DFT results

Q: What does mBEEF give for Na substituting for In in InN (F-43m) (1 in 16)?
A: The calculated gap between the highest occupied and lowest unoccupied levels is 0.000 eV.

Task: estimate the r²SCAN+rVV10 result for In₅Ga₂P₂As₅ (Cm).
Answer: calculated gap between the highest occupied and lowest unoccupied levels 0.133 eV

Task: estimate the r²SCAN result for Fe-site Co in CsFeF₄ (Pbcm) (12.5% Co) (remark: not the ground state).
Answer: calculated gap between the highest occupied and lowest unoccupied levels 0.832 eV

Task: estimate the LDA result for Pb₂Cd₆S₃Se₅ (Cm).
Answer: calculated gap between the highest occupied and lowest unoccupied levels 0.000 eV

Q: What does r²SCAN give for S-site Sb (site 1 of 2) in a sheet of ZrS₂Br₂ (25% Sb)?
A: The calculated gap between the highest occupied and lowest unoccupied levels is 0.506 eV.

Task: estimate the HISS result for I-site Mo (site 1 of 2) in RbAuI₄O₁₂ (C2) (1 in 8).
Answer: calculated gap between the highest occupied and lowest unoccupied levels 2.081 eV, net spin magnetisation per cell 1 Bohr magnetons and largest local spin magnetic moment μ_spin 0.552 Bohr magnetons

Q: What does LDA give for P-site Te (next to 4 Al) in GaAl₅N₃P₃ (P3m1) (1 in 12)?
A: The calculated gap between the highest occupied and lowest unoccupied levels is 0.000 eV.

Q: What does PBEsol give for Al-site Fe in chalcopyrite AgAlS₂ (10% Fe)?
A: The calculated gap between the highest occupied and lowest unoccupied levels is 0.390 eV.